Task: estimate the r²SCAN result for Na2TiO3 [C2/c] (at 600 K).
Answer: lattice thermal conductivity (a) 4.7 W/(m K), lattice thermal conductivity (b) 2.9 W/(m K) and lattice thermal conductivity (c) 5.5 W/(m K)